Computed values

PET-OMat-S (machine-learned potential) run on MgScHf intermetallic in P4/nmm, no. 129, (100) surface plane, 11.1 Å film finished: surface energy σ = 1.23 J m⁻²
HSE06 hybrid DFT run on SnS2 in I41/amd finished: calculated widest DOS gap near the Fermi level E_F = 2.075 eV, calculated electronic gap between occupied and empty levels = 2.075 eV; vs experiment: SnS2 (phase not stated): band gap 2.18 eV (bulk)